Simulation summary

Calculations on LaBi$_3$O$_4$Cl$_4$ (Amm2) with HSE06, of the electrons alone, at long wavelengths yield a birefringence of 0.232 and a refractive index of 2.178. Calculations on AuZn$_2$ (Cmcm) with r2SCAN yield a formation enthalpy of -0.2 eV per atom. Calculations on KSCl$_5$ (C2) with time-dependent LDA yield a main EELS peak energy (TDDFT) of 22.6 eV. Calculations on Ni$_4$Be$_3$Ge (Im$\bar{3}$m) with r2SCAN yield a ρ$_{calc}$ of 7.16 g/cc, a crystal binding energy relative to isolated atoms of 4.58 eV per atom and a DOS at E$_F$ of 0.569 per eV per atom. Calculations on GaAlGe2Te2 (R3m) with HSE06 yield a V/N of 30 Å3/atom. Calculations on SrV$_2$O$_6$ (strontium metavanadate) (Pnma) with HSE06 yield a theoretical E$_g$^dir of 4.31 eV. With r2SCAN, we obtain for K$_2$ZrAs$_2$O$_6$ (R$\bar{3}$m) a V/N of 16 Å3/atom. Calculations on KAgPb$_3$ (I4mm) with LDA yield a V/N of 30 Å3/atom. Calculations on LaBiO2Se (I4mm) with r2SCAN yield a formation enthalpy of -2.2 eV per atom. With rev-vdW-DF2, we obtain for TiSiAs (P4/nmm) a ρ$_{calc}$ of 5.31 g/cc, a formation energy with respect to competing phases of -5 meV atom⁻¹ and a DOS at E$_F$ of 0.38 per eV per atom. Calculations on ThIrB$_4$ (I4/mmm) with r2SCAN yield a formation enthalpy of -0.6 eV per atom. Calculations on BiInBr$_6$ (R$\bar{3}$) with r2SCAN+rVV10, averaged at 300 K yield an avg. m$_h$* of 2.27 m₀. Calculations on Cd2(O2)F2 (P21/c) with r2SCAN yield a ρ$_{calc}$ of 6.31 g/cc, a formation energy with respect to competing phases of 98 meV atom⁻¹ and a crystal binding energy relative to isolated atoms of 3.17 eV per atom. Calculations on Ag$_2$ZrBr$_6$ (P$\bar{3}$1m) with r2SCAN+rVV10 yield a V/N of 28 Å3/atom. Calculations on ScRu2In (Fm-3m) with r2SCAN (remark: the magnetic order is undecided) yield a net magnetic moment μ of 0.1 μB/atom. Calculations on Li$_2$C$_6$I (R3m) with r2SCAN+rVV10 yield a minimum plasma energy over polarizations of 0.29 eV, a solar absorptance of a flat surface of 48 %, a −ε′/ε″ (633 nm) of 1.67 and a R(633 nm) of 63 %. Calculations on 2H-LiNbSe$_2$ (P6$_3$/mmc) with optB86b-vdW yield a net magnetic moment μ of 0.0 μB/atom. Calculations on BiAlO$_3$ (Cmcm) with HSE06, of the electrons alone, at long wavelengths yield a birefringence of 0.304 and a refractive index of 2.280. With r2SCAN+rVV10, from the optical spectrum, we obtain for Hg4TaCl6 (C2/m) a Drude plasma frequency of 4.69 eV. Calculations on NiRhP (P$\bar{6}$2m) with r2SCAN yield a formation enthalpy of -0.6 eV per atom. Calculations on SnGeI4 (P2/m) with vdW-DF-cx yield a V/N of 37 Å3/atom. With r2SCAN+rVV10, we obtain for Lu5Ir3 (P63/mcm) a theoretical E$_{gap}$ of 0.0 eV. Calculations on Ac$_2$Cu (I4/mmm) with PBE yield a V/N of 34 Å3/atom. Calculations on LaBe$_2$Si$_2$ (I4/mmm) with r2SCAN yield a formation enthalpy of -0.4 eV per atom.